First-principles data

Crystal; Symmetry; System; Theory; Remark; Result
Hg₂Mg₂TeSe₃; Pm, no. 6; -; GLLB-SC; doubtful; hole effective mass mh* harmonically averaged over directions 0.310 m_e
NpLi₄O₅; I4/m, no. 87; -; TASK; doubtful; computed maximum bandgap in the neighbourhood of the Fermi energy 1.449 eV
CaLa2Ir; R-3m; (11-20) surface, 8.3 Å film; PBEsol; -; workfunction 2.91 eV
MoCrCN; P3m1, no. 156; -; PBEsol; -; "near-Fermi-level density of states (DOS, window half-width ≈ 0.2 eV) 0.485 states/eV per atom; average vF 4.193 10⁵ m/s"
Nb₄Ba₃O₁₂; Im3̄m, no. 229; neutral O-site vacancy (V_O), 38 atoms/cell; r2SCAN; doubtful; near-Fermi-level density of states (DOS, window half-width ≈ 0.4 eV) 0.254 states/eV per atom
Ga3N2P; Imm2; (100) surface, 6.8 Å film; HSE06; -; computed lowest direct band-gap energy E_dir 2.696 eV
(110)-oriented AlIrFeNb surface; F4̄3m, no. 216; film 4.3 angstroms in thickness; PET-OMat-S (machine-learned potential); -; γ_surf 2.01 J/m²
(112̄0)-oriented SrBaLi₂Sb₂ surface; P3̄m1, no. 164; film 12.1 angstroms in thickness; LDA; -; electron affinity (EA) 2.84 eV